the study of adsorption in HSE06 (starting from r2SCAN's structures) predicts that tetragonal Cu$_{3}$Be(001) surface (#123) (remark: on one of two sides that nearly tie) has an adsorption energy of H by HSE06 of -0.223 eV.

the study of adsorption in HSE06 (starting from r2SCAN's structures) gives the (10-11) surface of Mo3N2 (R-3m) an adsorption energy of H by HSE06 of -1.212 eV.

the study of adsorption in HSE06 (starting from r2SCAN's structures) predicts that monoclinic Ti$_{3}$MoB$_{4}$(101) surface (#6) has an adsorption energy of H by HSE06 of -1.49 eV.

the study of adsorption in HSE06 (starting from r2SCAN's structures) predicts that tetragonal Zr$_{9}$S$_{2}$(001) surface (#141) (remark: on one of two sides that nearly tie) has an adsorption energy of H by HSE06 of -1.29 eV.

the study of adsorption in HSE06 (starting from r2SCAN's structures) predicts that the (10-14) surface of PrTiN2 (R-3m) has an adsorption energy of H by HSE06 of -0.59 eV, an adsorption energy of N by HSE06 of 0.57 eV and an adsorption energy of H less that of N by HSE06 of -1.159 eV.

the study of adsorption in HSE06 (starting from r2SCAN's structures) predicts that the (0 1 0) wurtzite-stannite Cu2ZnGeS4 surface (Pmn21) has an adsorption energy of H by HSE06 of 1.17 eV.

the study of adsorption in HSE06 (starting from r2SCAN's structures) gives rhombohedral ScHfN$_{2}$(10$\bar{1}$4) surface (#166) an adsorption energy of H by HSE06 of -0.23 eV, an adsorption energy of Cl by HSE06 of -2.24 eV and an adsorption energy of H less that of Cl by HSE06 of 2.01 eV.

the study of adsorption in HSE06 (starting from r2SCAN's structures) predicts that the (100) surface of YIr4B4 (P42/n) has an adsorption energy of H by HSE06 of -0.44 eV, an adsorption energy of S by HSE06 of -1.396 eV and an adsorption energy of H less that of S by HSE06 of 0.96 eV.

the study of adsorption in HSE06 (starting from r2SCAN's structures) gives tetragonal Pd$_{8}$Ge(301) surface (#139) an adsorption energy of H by HSE06 of -0.77 eV, an adsorption energy of S by HSE06 of -1.526 eV and an adsorption energy of H less that of S by HSE06 of 0.76 eV.

the study of adsorption in HSE06 (starting from r2SCAN's structures) predicts that the (10-1) surface of Nb2S3 (P21/m) has an adsorption energy of H by HSE06 of 0.58 eV.

the study of adsorption in HSE06 (starting from r2SCAN's structures) predicts that orthorhombic ordered Mg$_{0.25}$Zn$_{0.75}$O(010) surface (#31) (remark: at this coverage) has an adsorption energy of H by HSE06 of 0.319 eV.

the study of adsorption in HSE06 (starting from r2SCAN's structures) predicts that tetragonal Th$_{3}$Cu$_{4}$P$_{4}$O$_{2}$(107) surface (#139) has an adsorption energy of H by HSE06 of -0.52 eV.